{"compound": "Al7BN8", "space_group": "#8", "system": "carbon interstitial (C_i), chemically ordered alloy", "method": "r2SCAN with HSE06 band edges", "remark": "a lower state may be missing; the host's gap may be too narrow", "(+2/0) CTL above the VBM [eV]": 2.60, "(+2/0) CTL below the CBM [eV]": 2.48, "acceptor ionization energy (0/-1) [eV]": 3.54, "(0/-1) CTL below the CBM [eV]": 1.54, "(-1/-2) CTL above the VBM [eV]": 3.90, "(-1/-2) CTL below the CBM [eV]": 1.18}
{"compound": "Pt substitutional at the Mo site of freestanding single-layer 2H-MoSe2", "method": "r2SCAN+rVV10", "remark": "such values missed their lab check", "acceptor ionization energy (0/-1) [eV]": 1.14, "(0/-1) CTL below the CBM [eV]": 0.43, "position of the 0/-1 defect transition level relative to E_vac [eV]": -4.44, "(-1/-2) CTL above the VBM [eV]": 1.99, "(-1/-2) CTL below the CBM [eV]": -0.42, "position of the -1/-2 defect transition level relative to E_vac [eV]": -3.59}
{"compound": "Au adatom on free-standing monolayer SnO", "method": "rev-vdW-DF2", "remark": "its spin or shape changed in this method; such values missed their lab check", "(-1/-2) CTL above the VBM [eV]": 3.90, "(-1/-2) CTL below the CBM [eV]": -0.85, "position of the -1/-2 defect transition level relative to E_vac [eV]": -1.68}
{"compound": "2H-WSe2", "space_group": "P63/mmc", "system": "interstitial Ag", "method": "hybrid DFT (HSE06)", "remark": "a lower state may be missing; a less sure level; may be too deep; less sure for a partly filled d or f shell; this method missed its lab check", "(+1/0) CTL above the VBM [eV]": 1.35, "donor ionization energy (+1/0) [eV]": 0.16}